According to PBE0@PBE, Li8S3O (Pm-3m) (+2.25% biaxial strain parallel to (001), zero out-of-plane strain) has a calculated E_gap of 4.64 eV.
According to revPBE, PdAgCu2 (P4/mmm) has a calculated E_gap of 0.00 eV.